Computed values

a shorted capacitor of wurtzite Al0.86Sc0.14N (0001) between Co(0001) electrodes, 8 cation planes thick, ordered alloy with zigzag chains of the rarer cation, hcp Co strained to fit the film, abrupt single-domain model
functional: r2SCAN+rVV10
remark: the same calculation in HSE06 missed its lab check; an electrode reconstructed
electron barrier (interface that the polarization points away from): 1.82 eV
electron barrier (interface that the polarization points toward): 2.01 eV
hole barrier (interface that the polarization points away from): 2.09 eV
hole barrier (interface that the polarization points toward): 1.90 eV

a shorted capacitor of polar (Pca21) Hf0.5Zr0.5O2 (001) between Ti-ended TiN(111) electrodes, 8 cation planes thick, ordered alloy, rock-salt TiN strained to fit the film, abrupt single-domain model, polarization counted from cubic fluorite, with Nb in place of the metal of the electrode's first plane at its top interface, polarized toward the top interface
functional: PBEsol on r2SCAN+rVV10 geometries
remark: the same calculation in HSE06 missed its lab check
electron barrier (interface that the polarization points away from): 0.84 eV
electron barrier (interface that the polarization points toward): 1.60 eV
hole barrier (interface that the polarization points away from): 3.22 eV
hole barrier (interface that the polarization points toward): 2.46 eV

short-circuited capacitor of (100)-oriented tetragonal Hf0.5Zr0.5O2 (space group P42/nmc) with (0001)-oriented ruthenium electrodes, 8 cation planes thick, ordered alloy, clamped to the polar phase's lattice, pseudocubic indices, fourfold axis in the plane along the polar phase's long axis, hcp Ru strained to fit the film, abrupt single-domain model
functional: LDA on r2SCAN+rVV10 geometries
remark: the same calculation in HSE06 missed its lab check; the electrode is strained by up to 5.9%
electron barrier (mean of both interfaces): 1.53 eV
hole barrier (mean of both interfaces): 2.67 eV

Pt(001) top electrode / P4mm BaTiO3(001) / SrO-terminated SrRuO3(001) bottom electrode stack under short-circuit conditions, 17 cation planes terminated by TiO2, cubic perovskite SrRuO3 and fcc Pt electrodes strained to the film, abrupt, single domain, P pointing away from the top electrode
functional: r2SCAN+rVV10
remark: the same calculation in HSE06 missed its lab check; sensitive to spin; a band edge is near the Fermi level in r2SCAN+rVV10, so carriers may spill into the film
electron barrier (interface that the polarization points away from): 0.37 eV
electron barrier (interface that the polarization points toward): 0.17 eV
hole barrier (interface that the polarization points away from): 1.85 eV
hole barrier (interface that the polarization points toward): 2.05 eV

tetragonal KNbO3(001) thin film (space group P4mm) with vanadium (001) top and bottom electrodes shorted together, 16 cation planes thick, ending in NbO2 below and KO above, bcc V strained to fit the film, abrupt single-domain model, polarized away from the top interface, reached by spontaneous reversal from the opposite polarity
functional: HSE06 band edges on the r2SCAN+rVV10 line-up
remark: this method missed its lab check; the electrode is strained by up to 5.8%; sensitive to the k-mesh; carriers spilled into the film in r2SCAN+rVV10, so barriers and fields reflect a pinned band edge, not the interface
electron barrier (interface that the polarization points away from): -0.15 eV
electron barrier (interface that the polarization points toward): -0.01 eV
hole barrier (interface that the polarization points away from): 3.07 eV
hole barrier (interface that the polarization points toward): 2.92 eV

short-circuited Pt(111)/wurtzite Al0.67Sc0.33N(0001)/Pt(111) capacitor, 8 cation planes thick, ordered alloy (minority cations in zigzag chains), epitaxially strained fcc Pt, ideally abrupt interfaces, single polar domain, W as the top electrode's first atomic plane, P up, toward the top interface
functional: TASK on r2SCAN+rVV10 geometries
remark: the same calculation in HSE06 missed its lab check; an electrode reconstructed
electron barrier (interface that the polarization points away from): 2.30 eV
electron barrier (interface that the polarization points toward): 1.93 eV
hole barrier (interface that the polarization points away from): 1.59 eV
hole barrier (interface that the polarization points toward): 1.96 eV

short-circuited TiN(001)/PbZr0.5Ti0.5O3(001)/TiN(001) heterostructure with PbZr0.5Ti0.5O3 in the tetragonal P4mm phase, 17 cation planes thick, ending in PbO, ordered alloy, rock-salt TiN strained to fit the film, abrupt single-domain model
functional: PBEsol on r2SCAN+rVV10 geometries
remark: the same calculation in HSE06 missed its lab check; the electrode is strained by up to 5.5%; sensitive to spin; a band edge is near the Fermi level in r2SCAN+rVV10, so carriers may spill into the film; electrons in the film probably pin an interface's barrier
electron barrier (interface that the polarization points away from): 0.02 eV
electron barrier (interface that the polarization points toward): 0.46 eV
hole barrier (interface that the polarization points away from): 2.36 eV
hole barrier (interface that the polarization points toward): 1.93 eV

shorted FeCAP made of (001)-oriented Pca21 Hf0.5Zr0.5O2 and (100)-oriented, oxygen-terminated RuO2 electrodes, 8 cation planes thick, ordered alloy, rutile RuO2 strained to fit the film, abrupt single-domain model, polarization counted from cubic fluorite, with 1/2 H added for each outermost cation at its top interface, polarized toward the top interface
functional: TASK on r2SCAN+rVV10 geometries
remark: the same calculation in HSE06 missed its lab check; an electrode reconstructed; sensitive to spin
electron barrier (interface that the polarization points away from): 4.17 eV
electron barrier (interface that the polarization points toward): 2.66 eV
hole barrier (interface that the polarization points away from): 1.16 eV
hole barrier (interface that the polarization points toward): 2.67 eV

RuAl(110)/Pca2_1-Hf0.5Zr0.5O2(001)/RuAl(110) heterostructure under short-circuit boundary conditions, 8 cation planes thick, ordered alloy, CsCl-type RuAl strained to fit the film, abrupt single-domain model, polarization counted from cubic fluorite, with 1/2 O removed for each outermost cation at its top interface, polarized toward the top interface
functional: RPBE on r2SCAN+rVV10 geometries
remark: the same calculation in HSE06 missed its lab check
electron barrier (interface that the polarization points away from): 1.48 eV
electron barrier (interface that the polarization points toward): 1.46 eV
hole barrier (interface that the polarization points away from): 2.69 eV
hole barrier (interface that the polarization points toward): 2.70 eV

a shorted capacitor of tetragonal (P4mm) PbTiO3 (001) between SrO-ended SrRuO3(001) electrodes, 17 cation planes thick, ending in TiO2, cubic perovskite SrRuO3 strained to fit the film, abrupt single-domain model, with Nb in place of all the outermost cations at its top interface, polarized away from the top interface, reached by spontaneous reversal from the opposite polarity
functional: r2SCAN+rVV10
remark: the same calculation in HSE06 missed its lab check; sensitive to the k-mesh; carriers spilled into the film in r2SCAN+rVV10, so barriers and fields reflect a pinned band edge, not the interface; electrons in the film probably pin an interface's barrier
electron barrier (interface that the polarization points away from): 0.30 eV
electron barrier (interface that the polarization points toward): -0.31 eV
hole barrier (interface that the polarization points away from): 1.70 eV
hole barrier (interface that the polarization points toward): 2.32 eV

tetragonal PbZr0.5Ti0.5O3(001) thin film (space group P4mm) with palladium (001) top and bottom electrodes shorted together, t = 17 cation planes, (Zr,Ti)O2 at both ends, ordered alloy, fcc Pd electrode adopting the film lattice, abrupt interfaces, monodomain
functional: RPBE on r2SCAN+rVV10 geometries
remark: the same calculation in HSE06 missed its lab check; sensitive to spin
electron barrier (interface that the polarization points away from): 1.52 eV
electron barrier (interface that the polarization points toward): 0.40 eV
hole barrier (interface that the polarization points away from): 0.99 eV
hole barrier (interface that the polarization points toward): 2.10 eV

a shorted capacitor of tetragonal (P42/nmc) HfO2 (100) between N-ended TiN(111) electrodes, 8 cation planes thick, clamped to the polar phase's lattice, pseudocubic indices, fourfold axis in the plane along the polar phase's long axis, rock-salt TiN strained to fit the film, abrupt single-domain model
functional: r2SCAN+rVV10
remark: the same calculation in HSE06 missed its lab check; an electrode reconstructed
electron barrier (mean of both interfaces): 1.88 eV
hole barrier (mean of both interfaces): 3.24 eV

polar Pca2_1 HfO2(001) slab between the (110) faces of two tungsten electrodes shorted together, 8 cation planes thick, bcc W strained to fit the film, abrupt single-domain model, polarization counted from cubic fluorite, with 1/2 O added for each outermost cation at its top interface, polarized toward the top interface
functional: PBEsol with a finer k-mesh on r2SCAN+rVV10 geometries
remark: the same calculation in HSE06 missed its lab check
electron barrier (interface that the polarization points away from): 1.57 eV
electron barrier (interface that the polarization points toward): 1.87 eV
hole barrier (interface that the polarization points away from): 2.82 eV
hole barrier (interface that the polarization points toward): 2.52 eV

shorted FeCAP made of (001)-oriented Pca21 Hf0.5Zr0.5O2 and (100)-oriented, oxygen-terminated IrO2 electrodes, 8 cation planes thick, ordered alloy, rutile IrO2 strained to fit the film, abrupt single-domain model, polarization counted from cubic fluorite, with 1/2 O removed for each outermost cation at its top interface, polarized away from the top interface
functional: PBEsol on r2SCAN+rVV10 geometries
remark: the same calculation in HSE06 missed its lab check
electron barrier (interface that the polarization points away from): 2.01 eV
electron barrier (interface that the polarization points toward): 1.10 eV
hole barrier (interface that the polarization points away from): 2.00 eV
hole barrier (interface that the polarization points toward): 2.92 eV

polar Pca2_1 ZrO2(001) slab between the (110) faces of two molybdenum electrodes shorted together, 8 cation planes thick, bcc Mo strained to fit the film, abrupt single-domain model, polarization counted from cubic fluorite, with 1/2 H added for each outermost cation at its top interface, polarized toward the top interface
functional: LDA on r2SCAN+rVV10 geometries
remark: the same calculation in HSE06 missed its lab check
electron barrier (interface that the polarization points away from): 1.14 eV
electron barrier (interface that the polarization points toward): 1.07 eV
hole barrier (interface that the polarization points away from): 2.67 eV
hole barrier (interface that the polarization points toward): 2.75 eV

short-circuited capacitor of (100)-oriented tetragonal Hf0.5Zr0.5O2 (space group P42/nmc) with (110)-oriented platinum electrodes, 8 cation planes thick, ordered alloy, clamped to the polar phase's lattice, pseudocubic indices, fourfold axis in the plane along the polar phase's long axis, fcc Pt strained to fit the film, abrupt single-domain model
functional: LDA on r2SCAN+rVV10 geometries
remark: the same calculation in HSE06 missed its lab check; the electrode is strained by up to 5.7%; an electrode reconstructed
electron barrier (mean of both interfaces): 1.85 eV
hole barrier (mean of both interfaces): 2.26 eV

shorted FeCAP made of (001)-oriented Pca21 ZrO2 and (111)-oriented, titanium-terminated TiN electrodes, 8 cation planes thick, rock-salt TiN strained to fit the film, abrupt single-domain model, polarization counted from cubic fluorite, with 1 O removed for each outermost cation at its top interface, polarized away from the top interface
functional: spin-polarized r2SCAN+rVV10 on geometries relaxed without spin
remark: the same calculation in HSE06 missed its lab check; a band edge is near the Fermi level in r2SCAN+rVV10, so carriers may spill into the film; electrons in the film probably pin an interface's barrier
electron barrier (interface that the polarization points away from): 1.09 eV
electron barrier (interface that the polarization points toward): 0.27 eV
hole barrier (interface that the polarization points away from): 3.35 eV
hole barrier (interface that the polarization points toward): 4.16 eV

shorted FeCAP made of (001)-oriented Pca21 Hf0.5Zr0.5O2 and (0001)-oriented, zirconium-terminated ZrB2 electrodes, 8-cation-layer film, cation-ordered, ZrB2 electrodes (AlB2 structure) strained to the film's lattice, monodomain, sharp interfaces, polarization referenced to the cubic fluorite phase
functional: PBEsol on r2SCAN+rVV10 geometries
remark: the same calculation in HSE06 missed its lab check; the film became distorted at an interface
electron barrier (interface that the polarization points away from): 0.88 eV
electron barrier (interface that the polarization points toward): 0.24 eV

capacitor stack at 0 V (film: wurtzite Al0.86Sc0.14N (0001), both electrodes: Mo-terminated MoN (0001)), 8 cation monolayers, alloy ordered with zigzag chains of the minor cation, misfit taken up by straining the NiAs-type MoN, atomically abrupt interfaces, no domain walls
functional: RPBE on r2SCAN+rVV10 geometries
remark: the same calculation in HSE06 missed its lab check
electron barrier (interface that the polarization points away from): 1.32 eV
electron barrier (interface that the polarization points toward): 1.90 eV
hole barrier (interface that the polarization points away from): 2.22 eV
hole barrier (interface that the polarization points toward): 1.64 eV

a shorted capacitor of polar (Pca21) Hf0.5Zr0.5O2 (001) between Ta-ended TaN(111) electrodes, 8 cation planes thick, ordered alloy, rock-salt TaN strained to fit the film, abrupt single-domain model, polarization counted from cubic fluorite, with 1/2 O added for each outermost cation at its top interface, polarized toward the top interface
functional: RPBE on r2SCAN+rVV10 geometries
remark: the same calculation in HSE06 missed its lab check; an electrode reconstructed
electron barrier (interface that the polarization points away from): 0.89 eV
electron barrier (interface that the polarization points toward): 0.99 eV
hole barrier (interface that the polarization points away from): 3.28 eV
hole barrier (interface that the polarization points toward): 3.18 eV

short-circuited TiN(111)/wz-Al0.67Sc0.33N(0001)/TiN(111) heterostructure with each electrode terminated by its Ti plane, 8 cation planes thick, ordered alloy with zigzag chains of the rarer cation, rock-salt TiN strained to fit the film, single domain, with Mg in place of all the outermost cations at its top interface, polarized toward the top interface
functional: RPBE on r2SCAN+rVV10 geometries
remark: the same calculation in HSE06 missed its lab check; the electrode is strained by up to 5.6%; an interface reacted
electron barrier (interface that the polarization points away from): 0.45 eV
electron barrier (interface that the polarization points toward): 1.06 eV
hole barrier (interface that the polarization points away from): 2.46 eV
hole barrier (interface that the polarization points toward): 1.85 eV

a shorted capacitor of wurtzite Al0.86B0.14N (0001) between WSi2(110) electrodes, 8 cation planes thick, ordered alloy with zigzag chains of the rarer cation, tetragonal WSi2 strained to fit the film, single domain
functional: RPBE on r2SCAN+rVV10 geometries
remark: the same calculation in HSE06 missed its lab check; an interface reacted
electron barrier (interface that the polarization points away from): 2.66 eV
electron barrier (interface that the polarization points toward): 2.20 eV
hole barrier (interface that the polarization points away from): 1.84 eV
hole barrier (interface that the polarization points toward): 2.29 eV

a shorted capacitor of wurtzite Al0.67Sc0.33N (0001) between Mo(110) electrodes, 8 cation planes thick, ordered alloy with zigzag chains of the rarer cation, bcc Mo strained to fit the film, single domain, with Y in place of all the outermost cations at its top interface, polarized toward the top interface
functional: r2SCAN+rVV10
remark: the same calculation in HSE06 missed its lab check; an interface reacted
electron barrier (interface that the polarization points away from): 1.04 eV
electron barrier (interface that the polarization points toward): 1.77 eV
hole barrier (interface that the polarization points away from): 2.33 eV
hole barrier (interface that the polarization points toward): 1.60 eV

short-circuited TaN(111)/wz-Al0.86Sc0.14N(0001)/TaN(111) heterostructure with each electrode terminated by its Ta plane, 8 cation planes in the film, cation-ordered with zigzag chains of the minority species, lattice mismatch taken up by straining the rock-salt TaN, sharp-interface monodomain model
functional: r2SCAN+rVV10
remark: the same calculation in HSE06 missed its lab check; an electrode reconstructed
electron barrier (interface that the polarization points away from): 1.78 eV
electron barrier (interface that the polarization points toward): 1.96 eV
hole barrier (interface that the polarization points away from): 2.10 eV
hole barrier (interface that the polarization points toward): 1.92 eV